[rVV10] Si1 Ta1 Te1 in P4/nmm, tetragonal, sheet, 2 ML: D(E) averaged from about 0.2 eV below to about 0.2 eV above EF = 0.437 states/eV per atom
[PET-OMAD-S (machine-learned potential)] As1 P1 Rh1 in P2₁/c, monoclinic, (1 1 0) slab, 8.0 Å slab: surface energy γ = 1.63 J/m²
[PBEsol] Al5 Mn1 in P6̄2m, hexagonal, (101̄0) slab, 12.1 Å slab: surface energy γ = 1.45 J/m²
[optB86b-vdW] Ni2InBi in P-6m2, neutral In-on-Bi antisite (site 1 of 2), 36-atom cell: D(E) averaged from about 0.4 eV below to about 0.4 eV above EF = 0.653 states/eV per atom
[rMS-RPBEl] Ta2AlC MAX phase in P63/mmc: D(E) averaged from about 0.4 eV below to about 0.4 eV above EF = 0.305 states/eV per atom
[LDA] SrMg2PtIn in I4mm, (100) surface, 10.9 Å film: D(E) averaged from about 0.2 eV below to about 0.2 eV above EF = 0.552 states/eV per atom
[HSE06] Al3 Mn1 in Fmmm, orthorhombic (remark: doubtful): Hill-averaged shear modulus GH = 53.80 GPa, polycrystalline Young's modulus (Hill) = 129.9 GPa, Poisson's ratio from the Hill-averaged bulk and shear moduli = 0.207, isotropic aggregate VP = 6.394 km s⁻¹, aggregate shear-wave velocity VS = 3.887 km s⁻¹, elastic Debye temperature θD = 509.1 K
[PBEsol] As2 S1 Sc6 in C2/m, monoclinic, (1 1 0) slab, 7.0 Å slab: work function Φ = 3.44 eV